DFT results

## HfPt2Ge3 (Pm)
HSE03 results
mean atomic volume: 19.1 Å3/atom

## ordered FrRb₀.₅K₁.₅H₃ (Cm, No. 8)
r²SCAN results
static εr: 8.9

## scandium gold telluride (ScAuTe₂) (R3̄m, No. 166)
HSE06 results
formation energy from the elements: -0.90 eV per atom

## CsCaCO₃F (P6̄m2, No. 187)
TASK results
theoretical smallest direct gap: 7.098 eV